Within r²SCAN, Sr2TaNbO7 (Cm) is found to have a cell parameter a of 6.892 Å, a b lattice parameter of 10.31 Å, a c of 5.641 Å, a volumetric mass density of 4.752 g/cm³, a mean distance to the closest neighbouring atom of 1.965 Å and an angle between the a and c axes of the conventional cell of 102.1 degrees.

Within r²SCAN, AlGa₂NP₂ (Imm2, orthorhombic) (at 8 GPa) is found to have a cell parameter a of 3.554 Å, a b lattice parameter of 3.600 Å, a c of 14.69 Å, a volumetric mass density of 4.285 g/cm³, a mean distance to the closest neighbouring atom of 2.119 Å and a min. P–1NN distance of 2.251 Å.